First-principles data

Σ13 (320)[001] symmetric tilt grain boundary in fluorite CoSi2 by LDA + Landauer transport (remark: the same calculation in r2SCAN missed its lab check on pure metals' clean boundaries; a lower structure may exist; may depend on the cell's size; its magnetic state is unsure) -> AR_↑ 4.13 fΩ m², specific resistance, ↓ spin channel only 4.13 fΩ m²
V_O–2H complex near the interface of a-Al$_2$O$_3$ on a-InGaZnO$_4$, 1.5 Å from interface 1 on the amorphous InGaZnO$_4$ side by TASK (remark: one site in one model; a metastable level in HSE06; the glass itself may hold the carrier; the passivant doesn't stay bonded at the defect; the same calculation in HSE06 missed its lab check) -> +3/+2 trap level above the valence band edge of amorphous InGaZnO$_4$ 0.01 eV